First-principles data

At the HSE06 on r2SCAN+rVV10 geometries level, vacancy-compensated Zr-doped Zn₀.₆₇Mg₀.₃₃O in the layered hexagonal phase, kept flat, with 4.17% Zr and 4.17% vacancies per cation site (cell and ions relaxed to zero stress, single Zn₂₈Mg₁₆Zr₂O₄₈ SQS cell) (remark: not checked against measurements) shows an E − Ewz of 30.0 meV per formula unit. At the HSE06 ΔSCF level, an O atom (bonded to 1 H at 0.96 Å, 1 Si at 1.71 Å and 1 Al at 1.83 Å; bonded to the added H; 0.4 Å into the amorphous Al2O3 from the interface) at an O vacancy with added 2 H (charge +2; 0.4 Å into the amorphous Al2O3 from the interface) in a stack of amorphous Al₂O₃ film on amorphous SiO₂ (remark: atoms' shifts narrowly missed their lab check; one small model of the interface; includes a wider rearrangement of the stack) shows an O 1s chemical shift relative to the same atom in the absence of the defect of 2.86 eV. At the harmonic transition-state theory on RPBE//rev-vdW-DF2 level, Al(CH₃CH(CH₂)CH₃)3Cl* decomposition to Al(CH₃CH(CH₂)CH₃)3* + Cl* on the Al termination of RuAl(100) shows a log10 of the reverse rate coefficient in s⁻¹ per surface site at 300 °C, for unit coverages of the reacting species of 8.0. According to RPBE//rev-vdW-DF2, (CH₃)₂NNH₂* → CH₃N(CH₂)NH₂* + H* on Ru(0001) at a MeCp precoverage of 1.9 nm⁻² (supercell area of 1.59 nm²) (remark: the clean surface's cell may differ in width) has a transition-state energy relative to that on the clean surface, both referenced to the gas phase of 0.76 eV. According to LAK on r2SCAN geometries, an O atom (bonded to 2 Ga and 1 Zn; 3.22 Å from the defect) at an O vacancy (charge +2; the missing O was bonded to 2 Ga and 2 Zn; nearest metals Ga at 2.2 Å, Ga at 2.4 Å, Zn at 2.5 Å, Zn at 2.8 Å and Ga at 3.4 Å) in amorphous ternary oxide containing gallium and zinc in a mole ratio of 5 to 1 (remark: such values missed their lab check; a learned potential made the glass) has an oxygen-17 quadrupolar coupling C_Q of 4.44 MHz. According to r2SCAN ΔSCF on r2SCAN+rVV10 geometries, a surface Ta atom (bonded to 5 N, and to 2 C of the adsorbate; 0.6 Å below the adsorbate-free surface's top heavy atom) beside intact adsorbed thiophene on adsorbate-free cubic-phase TaN(100) with structural distortion (θ = 0.65 nm⁻²) (remark: its lab check passed, but had no case like this; the thin slab distorts; the surface is metastable, as it has a lower form; the slab is probably too thin, so it may be 0.4 eV off) has a ΔBE(Ta 4f7/2) vs. the substrate peak of -0.09 eV, a Ta 4f7/2 BE shift from the substrate line (initial-state part only) of -0.16 eV and a final-state contribution to the Ta 4f7/2 core-level shift relative to the substrate peak of 0.07 eV. At the r2SCAN level, an O atom (bonded to 3 Ga; 3.16 Å from the defect) at interstitial H (charge -1; as H on metal; nearest metals Ga at 1.7 Å, Zn at 1.8 Å, Ga at 2.8 Å, Ga at 3.0 Å and Ga at 3.1 Å) in a-InGaZnO (In:Ga:Zn = 1:4:1) (remark: not checked against measurements; a learned potential made the glass; usually not the lowest form at this charge; without the cell's charged background, about 0.2 eV higher per unit of positive charge; with the core hole its sign may differ) shows an initial-state O 1s core-level binding energy shift relative to the O average in the defect-free film of 0.22 eV and an initial-state chemical shift of the O 1s XPS binding energy from the same atom's defect-free value of 0.00 eV. According to r2SCAN+rVV10, the ligand transfer F* + Zn(CH3)2 → CH3* + ZnF(CH3), which hands CH3 to a top La atom (originally bonded to 9 F) on (0001) LaF₃ (1.33 nm² supercell) has a r(C-La) at the TS, bond formed of 2.60 Å, a r(Zn-F) at the TS, bond formed of 1.86 Å, a zinc-carbon distance in the transition-state geometry, for the bond that breaks of 2.93 Å, a F-La distance at the transition state, a bond that the reaction breaks, shorter of two of 2.52 Å, a F-La distance at the transition state, a bond that the reaction breaks, longer of two of 2.54 Å and a lower bound for the TS imaginary mode (magnitude) of 82 1/cm. According to transition-state theory on RPBE//r2SCAN+rVV10, the reaction O-Fe(C5H5)* + N2H4 → O-Fe(NHNH2)* + CpH (co-reactant's ligand exchange; following O-H* + FeCp2 → O-Fe(C5H5)* + CpH; the grafted Fe is bonded to one O and one OH of the surface) on SiO₂(101) surface (α-cristobalite) bearing 4.9 OH/nm² as single silanols (1.63 nm² supercell) (remark: r2SCAN+rVV10 missed its lab check on barriers; a lower path may exist) has a decadic logarithm of the rate per available site in 1/s, from the gas phase over the barrier, at 1 Torr and 200 °C of -6.9, a decadic logarithm of the rate per available site in 1/s, from the gas phase over the barrier, at 1 Torr and 300 °C of -5.6, a decadic logarithm of the rate per available site in 1/s, from the gas phase over the barrier, at 1 Torr and 400 °C of -4.6, a log10 of the rate constant in s⁻¹ from the adsorbed state at 100 °C of -5.0, a log10 of the rate constant in s⁻¹ from the adsorbed state at 200 °C of -1.3 and a log10 of the rate constant in s⁻¹ from the adsorbed state at 300 °C of 1.1. According to HSE06 ΔSCF on r2SCAN geometries, Al on Si's site next to C on N's site in Si2N2O in Cmc21 (charge 0, atom: Al with 1 O at 1.69 Å, 2 N at 1.81 to 1.83 Å and 1 C at 1.96 Å, part of the defect) (remark: such values missed their lab check, which had only other elements) has an Al 2p core-level shift with respect to Al_Si in the -1 charge state of 0.73 eV. According to PBEsol ΔSCF on r2SCAN+rVV10 geometries, an In atom (bonded to 3 N, and to O of the surface) of intact adsorbed In(NMe2)3 on a-InGaZnO₄ (6.9 OH/nm²) (θ = 0.86 nm⁻²) (remark: its lab check passed, but had no case like this; one small patch, and a learned potential made the glass; the surface is metastable, as it has a lower form; its calibration, in a metal, may not carry over) has an In 3d5/2 BE (vs. E_vac of the adsorbate-free surface, one-point calibration to experiment) of 449.98 eV. At the LAK on r2SCAN geometries level, a Zn atom (bonded to 4 O; 3.44 Å from the defect) at an O vacancy holding one H (charge +1; as H on metal; the missing O was bonded to 1 In and 3 Zn; nearest metals Zn at 2.0 Å, Zn at 2.1 Å, In at 2.4 Å, Zn at 2.8 Å and Zn at 3.4 Å) in amorphous ternary oxide containing indium and zinc in a mole ratio of 1 to 3 (remark: such values missed their lab check; a learned potential made the glass) shows a ⁶⁷Zn quadrupole coupling constant (C_Q) of 10.6 MHz. According to harmonic transition-state theory on optB88-vdW//rev-vdW-DF2, the reaction Mo((CH3)3CN)2(N(CH3)2)2* → Mo((CH3)3CN)2(CH3NCH2)(N(CH3)2)* + H* on Si-terminated tetragonal MoSi2(112) precovered with 4.8 CH3 per nm² (supercell area of 1.65 nm²) (remark: the same calculation in rev-vdW-DF2 missed its lab check on clean surfaces' barriers; the barrier may be too high, as the path starts above the reactants' lowest state; the surface itself rearranges; the layer rearranges into a higher form than its reference, and a lower one may exist; may be too fast, as any rise to the separated fragments isn't counted) has a log₁₀ of the forward rate constant kf (s⁻¹) at 200 °C of -6.4, a log₁₀ of the forward rate constant kf (s⁻¹) at 300 °C of -3.3, a log₁₀ of the forward rate constant kf (s⁻¹) at 400 °C of -1.0 and a log₁₀ of the reaction probability per gas-surface collision at 300 °C, without blocking by the layer of -14.9. According to HSE06 ΔSCF on r2SCAN geometries, an In atom (neighbours O at 2.07, 2.12, 2.15 and 2.18 Å; H at 1.84 Å; nearest metal Zn at 3.23 Å; 1.84 Å from the defect) at an O vacancy holding two H (charge 0; as two H on metals; the missing O was bonded to 3 In and 1 Zn; nearest metals In at 2.0 Å, In at 2.1 Å, In at 2.4 Å, Zn at 2.7 Å and In at 3.3 Å) in amorphous ternary oxide containing indium and zinc in a mole ratio of 2 to 1 (remark: not checked against measurements; a learned potential made the glass) has a ΔEB(In 3d) with respect to the pristine-film In average of 0.09 eV. At the RPBE level, a cluster of 3 tin atoms on the molybdenum (110) surface with half a monolayer of oxygen ordered (2×1) in threefold hollow sites (most stable cluster geometry obtained, surface reaction not included) (remark: the same calculation in r2SCAN+rVV10 missed its lab check) shows an average adatom–adatom binding energy per atom of the cluster, isolated-adatom reference (positive = attractive) of -0.06 eV, a detachment energy of one atom to an isolated adatom of -0.14 eV and a mean adsorption energy per atom relative to free atoms (positive = exothermic) of 2.75 eV. At the HSE06 on r2SCAN geometries level, an O atom (bonded to 4 In; 3.59 Å from the defect) at an O vacancy holding one H (charge +1; as H on metal; the missing O was bonded to 4 In; nearest metals In at 2.0 Å, In at 2.1 Å, In at 2.2 Å, In at 2.9 Å and In at 3.5 Å) in a-In₂O₃ (remark: such values missed their lab check; a learned potential made the glass) shows an oxygen-17 quadrupolar coupling C_Q of 4.85 MHz.